CdZnCr2Hf4 (Pmmm, #47), 1/1 superlattice / DFT-r2SCAN / mean interatomic distance between cadmium and its 14 nearest neighbouring atoms: 3.129 Å